First-principles data

DD-PBE0 on HSE06 geometries gives Mn on Si's site in β-Si3N4 (P63/m) (charge +1, spin 1, about Cs symmetry, nucleus: N with 1 Mn at 1.74 Å and 2 Si at 1.78 Å, 1.74 Å from the atom with the most spin) an a_iso(¹⁴N) of -6.56 MHz, a ¹⁴N anisotropic hyperfine constant b (A∥ = a + 2b) of 1.79 MHz, a ¹⁴N nuclear quadrupole coupling constant of 1.05 MHz and a Voronoi atomic spin population ρ of -0.120 electrons. r2SCAN on HSE06 geometries gives a vacancy of Al next to a vacancy of N in wurtzite AlN (P63mc) (charge +3, spin 3/2, about Cs symmetry, nucleus: N with 4 Al at 1.89 Å, 2.88 Å from the atom with the most spin, mean of 2 alike) (remark: a state with opposed spins is lower; the ground state is unsure; in a test radical the isotropic part was over 25% off the all-electron value) an a_iso(¹⁴N) of 1.59 MHz and a ¹⁴N anisotropic hyperfine constant b (A∥ = a + 2b) of 0.99 MHz.